Simulation summary

Crystal  Symmetry  Theory  Total magnetic moment per atom [μB/atom]
BaSc2Se4  Cmcm, orthorhombic  r2SCAN meta-GGA  0.00
Al16GeAs15  I-43m  r2SCAN meta-GGA  0.00
Sr4Ru7Sb8  C2/m, monoclinic  SCAN  0.00
CaPo  Fm-3m, cubic  HSE06 hybrid DFT  0.00
LiVMoO6  Cm, monoclinic  r2SCAN meta-GGA  0.00
Rh2O3  Ia-3, cubic  r2SCAN meta-GGA  0.00
LaW6N9  P-62m  r2SCAN meta-GGA  0.00
ordered Ba6Ga1.5Al0.5TeO12  Cmmm, orthorhombic  r²SCAN+rVV10  0.00